formula, case, theory, remark, "energy change from the stoichiometric interface (relative to N2 at 0 K, uncorrected) [eV per N removed]"
a shorted capacitor of wurtzite Al0.67Sc0.33N (0001) between Mo(110) electrodes, "8 cation planes thick, ordered alloy with zigzag chains of the rarer cation, bcc Mo strained to fit the film, abrupt single-domain model, with 1/3 N removed for each outermost cation at its top interface, polarized away from the top interface", r²SCAN+rVV10, not checked against measurements; includes any change in the interface's reconstruction, 2.32